crystal  symmetry  system  method  remark  vacuum work function [eV]  expt.
palladium silicide (Pd2Si)  P-62m  (10-10) facet, outer planes as cut: Pd/Si/Pd/Pd2Si at depths of 0.0/0.3/0.7/2.2 Å  r2SCAN+rVV10//rev-vdW-DF2  not checked against measurements  4.78  Pd2Si (P-62m): work function = 5.1 eV (approximate mid-value of reported values)